| Compound | System | Method | Remark | C_Q (e²qQ/h) of ⁷¹Ga [MHz] | EFG tensor asymmetry |
|---|---|---|---|---|---|
| non-crystalline InGaZnO4 formed by cooling at 270 kelvin per picosecond | Ga atom (neighbours O at 1.85, 1.90, 1.97 and 2.02 Å; H at 1.72 Å; nearest metal Ga at 2.88 Å; 1.72 Å from the defect) at interstitial H (charge -1; as H on metal; nearest metals Ga at 1.7 Å, In at 2.0 Å, In at 2.7 Å, Ga at 3.1 Å and Ga at 3.1 Å) | HSE06 on r2SCAN geometries | such values missed their lab check; a learned potential made the glass; usually not the lowest form at this charge | 6.3 | 0.65 |